DFT (r2SCAN) gives a Pt-on-Y substitution ($\mathrm{Pt_{Y}}$) in cubic Y$_{2}$O$_{3}$ (at the 24d position, 6 × O at ⟨d⟩ = 2.28 Å) (remark: the spin is unsure) a μ_Pt in the PAW sphere at defect charge state q = +3 of 0.71 μB, a μ_Pt in the PAW sphere at defect charge state q = +2 of 0.43 μB and a μ_Pt in the PAW sphere at defect charge state q = 0 of 0.60 μB. DFT (r2SCAN) predicts that interstitial Pt ($\mathrm{Pt_{i}}$) in B-Ta$_{2}$O$_{5}$ (remark: the spin is unsure; a lower state may be missing) has a μ_Pt in the PAW sphere at defect charge state q = +5 of 0.31 μB. DFT (r2SCAN) predicts that a Pt-on-Al substitution ($\mathrm{Pt_{Al}}$) in corundum (Al$_{2}$O$_{3}$) (remark: the spin is unsure) has a μ_Pt in the PAW sphere at defect charge state q = 0 of 0.60 μB and a μ_Pt in the PAW sphere at defect charge state q = -1 of 1.33 μB. DFT (r2SCAN) gives Pt on Si's site in alpha-quartz SiO2 in P3221 (remark: the spin is unsure) a μ_Pt in the PAW sphere at defect charge state q = -1 of 0.58 μB.